First-principles data

- rutile ZnF2 (P42/mnm), single point on the r2SCAN geometry: AFQMC cohesive energy per atom 3.65 eV atom⁻¹ [observed: cohesive energy = 3.63 eV per atom (heats of formation)]